First-principles data

Q: What does r²SCAN give for LaScSn6 (space group P4/mmm, No. 123)?
A: The mean Bader basin volume (La) is 22.9 Å³, the mean Bader basin volume (Sc) is 13.5 Å³ and the mean Bader basin volume (Sn) is 28.6 Å³.

Q: What does HSE give for K6CoS4 (space group P6_3mc, No. 186)?
A: The calculated band gap is 2.90 eV.

Q: What does r2SCAN + SOC give for LiAgZrF6 (space group P-31c, No. 163)?
A: The valence spin splitting is 0.00 meV, the valence spin splitting coefficient α is 0.00 eV Å, the conduction spin splitting is 0.00 meV and the conduction spin splitting coefficient α is 0.00 eV Å.

Q: What does r2SCAN+rVV10 give for Ba7AsS5 (space group Cmcm, No. 63)?
A: The formation energy is -2.12 eV per atom.

Task: estimate the r2SCAN+rVV10 result for PbTe3 (space group Im-3m, No. 229).
Answer: calculated band gap 0.00 eV

Q: What does HSE give for C34H22S4 (space group C2/m, No. 12)?
A: The calculated band gap is 1.25 eV.

Q: What does HSE give for Cu2MgO3 (space group Pmmn, No. 59)?
A: The sizes of the largest moments within atomic spheres (Cu) is 0.70 μB and the sizes of the largest moments within atomic spheres (O) is 0.12 μB.
Experiment gives Cu2MgO3 (Pmmn) an ordered moment of 0.32 μB (for Cu).

Q: What does r2SCAN+U+rVV10 give for FeSO3·3H2O (space group P21/c)?
A: The mean Bader basin volume (Fe) is 9.7 Å³, the mean Bader basin volume (H) is 1.7 Å³, the mean Bader basin volume (S) is 12.6 Å³ and the mean Bader basin volume (O) is 15.5 Å³.

Task: estimate the r²SCAN result for elpasolite Rb2NaAlF6 (space group Fm-3m).
Answer: electron density of states mass 0.50 m_e, effective density of conduction states at 300 K 8.8e+18 per cm³, distance to the next conduction band 2.23 eV, hole mass 7.0 m_e, hole density of states mass 20 m_e and effective density of valence states at 300 K 2.3e+21 per cm³

Task: estimate the r²SCAN result for CrCoPt2 (space group P4/mmm, No. 123).
Answer: states at the Fermi level per eV per atom of its element (Cr 3d) 0.70, states at the Fermi level per eV per atom of its element (Co 3d) 0.63 and states at the Fermi level per eV per atom of its element (Pt 5d) 0.39

Q: What does r²SCAN give for Ca2Zn4Al3 (space group Cmce, No. 64)?
A: The volume is 19.0 Å³ per atom.

Task: estimate the r²SCAN result for ScRuCuAl (space group Pmmm).
Answer: colour CIELAB (L*) 75, colour CIELAB (a*) 2, colour CIELAB (b*) 6 and colour CIELAB (C*) 7

Q: What does r²SCAN give for Ag2MoO4 (space group Cm, No. 8)?
A: The nearest neighbours (Mo–O) is 1.77 Å and the nearest neighbours (Ag–O) is 2.30 Å.

Q: What does r2SCAN + SOC give for Ba2O(OH)2 (space group C2/m, No. 12)?
A: The valence spin splitting is 0.00 meV, the valence spin splitting coefficient α is 0.00 eV Å, the conduction spin splitting is 0.00 meV and the conduction spin splitting coefficient α is 0.00 eV Å.

Task: estimate the r2SCAN+U result for Na2Np2O7 (space group C2/m, No. 12).
Answer: sizes of spin moments (with spin-orbit coupling, Np) 0.78 μB

Q: What does r²SCAN give for TiV5 (space group P-1, No. 2)?
A: The magnetic moment is 0.00 μB per atom.

Q: What does r²SCAN give for Mg5Bi (space group Pmmn, No. 59)?
A: The formation energy is -0.05 eV per atom.

Q: What does r²SCAN give for FeCoPdPt (space group I-4m2)?
A: The states at the Fermi level is 0.44 per eV per atom.

Q: What does r²SCAN give for Y3ScC2Te2 (space group P3m1, No. 156)?
A: The reflectance (450 nm) is 27 %, the reflectance (550 nm) is 40 %, the reflectance (633 nm) is 38 % and the reflectance (650 nm) is 37 %.

Task: estimate the r²SCAN result for La2Pt4ZnGe3 (space group P-4m2).
Answer: states at the Fermi level 0.49 per eV per atom

Task: estimate the r2SCAN+rVV10 result for Cs2TlAg3Cl6 (space group P4/mmm).
Answer: volume 32.4 Å³ per atom

Task: estimate the r²SCAN result for Hf3Zr2Pt2 (space group C2/m, No. 12).
Answer: volume 21.0 Å³ per atom

Task: estimate the r2SCAN+rVV10 result for C6H7CdI2NO (space group P-1).
Answer: elastic constant (C44) 8.7 GPa, elastic constant (C55) 2.9 GPa, elastic constant (C66) 3.9 GPa, elastic constant (C14) -3.9 GPa, elastic constant (C15) 1.4 GPa and elastic constant (C16) -0.5 GPa

Q: What does r²SCAN give for Co2N (space group Pnnm)?
A: The states at the Fermi level per eV per atom of its element (Co 3d) is 0.39 and the states at the Fermi level per eV per atom of its element (N 2p) is 0.081.

Q: What does r²SCAN give for Rb2YbP2O7 (space group C2/c, No. 15)?
A: The mean Bader basin volume (Rb) is 24.6 Å³, the mean Bader basin volume (Yb) is 15.3 Å³, the mean Bader basin volume (P) is 2.9 Å³ and the mean Bader basin volume (O) is 16.3 Å³.

Task: estimate the r²SCAN result for Sc2AgAl (space group P4/mmm) (remark: metallic, and in good metals electrons carry most of the heat).
Answer: bulk over shear modulus 2.09, longitudinal sound speed 5.41 km/s, transverse sound speed 2.92 km/s, mean sound speed 3.26 km/s, Debye temperature 360 K and minimum lattice thermal conductivity 0.86 W/(m K)

Q: What does r²SCAN give for Sc2RuSn (space group P4/mmm, No. 123)?
A: The electrons per atom (filled shells, Sc 3d) is 1.8, the band centre from the Fermi level (filled shells, Sc 3d) is -2.11 eV, the electrons per atom (filled shells, Ru 4d) is 7.5, the band centre from the Fermi level (filled shells, Ru 4d) is -2.18 eV, the electrons per atom (filled shells, Sn 5s) is 1.5 and the band centre from the Fermi level (filled shells, Sn 5s) is -7.74 eV.

Q: What does r²SCAN give for Fe5RuAl6 (space group P2/m, No. 10)?
A: The log moment slope with log volume is 2.26 and the hydrostatic bulk modulus is 142 GPa.

Task: estimate the HSE result for NaMo6Cl13 (space group P-1, No. 2).
Answer: calculated least direct gap 3.58 eV and calculated band gap with spin-orbit coupling 3.55 eV

Q: What does r²SCAN give for Sc2Se2S (space group C2/m, No. 12)?
A: The nearest neighbours (Sc–S) is 2.47 Å and the nearest neighbours (Sc–Se) is 2.63 Å.

Task: estimate the r2SCAN+rVV10 shifted to the HSE06 gap result for Cs3TaTe2S2 (space group Fmm2, No. 42).
Answer: refractive index at long wavelengths 2.10, electronic permittivity 4.39, refractive index at 589 nm 2.26, birefringence at long wavelengths 0.112, birefringence at 589 nm 0.221 and onset of direct absorption at 1 per μm 2.73 eV

Q: What does r²SCAN give for Ti2FeCoPt2Al2 (space group P-4m2)?
A: The bulk modulus is 183 GPa.